Simulation summary

crystal	symmetry	method	remark	result
La2RhPd3Ge4	P-4m2, no. 115	r2SCAN	metallic, and in good metals electrons carry most of the heat	bulk over shear modulus 3.84; longitudinal sound speed 4.38 km/s; transverse sound speed 1.93 km/s; mean sound speed 2.17 km/s; Debye temperature 241 K; minimum lattice thermal conductivity 0.64 W/(m K)
ScPdPtZn	I-4m2, no. 119	r2SCAN	-	states at Fermi level with spin-orbit coupling 0.33 per eV per atom
TiTaC	P3m1, no. 156	r2SCAN	-	unscreened plasma energy of free electrons 3.87 eV; sunlight absorbed by an opaque piece 50 %; daylight through a 10 nm film 24 %; mean interband ε2 from 800 to 2500 nm 23
Ca3Mg	P4/mmm, no. 123	r2SCAN	-	states at the Fermi level 1.02 per eV per atom